Calculated properties

## fcc Pd
PBE results
bulk modulus: 171 GPa
experiment: bulk modulus = 184 GPa (fcc)

## FePd intermetallic (R-3m)
PET-OMat-S (machine-learned potential) results
bulk modulus: 158 GPa

## Ge6Si5Sn (C2)
r²SCAN results
bulk modulus: 78 GPa

## RhNi2Cu intermetallic (Cmmm)
MACE-MPA-0 (machine-learned potential) results
bulk modulus: 196 GPa